N2 O1 Ti6 (P-31m, No. 162) was studied in r²SCAN, where its lattice constant a equals 5.168 Å and its length of lattice vector c equals 4.767 Å.